DFT results

With r²SCAN, we obtain for Cu2MnO4 (Pmmn) a volume per atom of 10.6 Å³/atom.